Simulation summary

α-cristobalite SiO₂(101) surface with 4.9 single silanol groups per nm², band of the O-H stretch of OH bonded to Al (2 modes per cell) at the reacting site before the step Al-O-H* + Hf(NMe2)4 → Al-O-Hf(NMe2)3* + HNMe2 (earlier: AlMe3 monomer binds at O-H and loses Me as CH4, then H2O replaces the grafted group's Me with OH, releasing CH4 (twice)), computational cell 1.6 nm² in area by rev-vdW-DF2 (remark: such values missed their lab check in r2SCAN+rVV10) → ω_harm (intensity-weighted mean) 3761 cm-1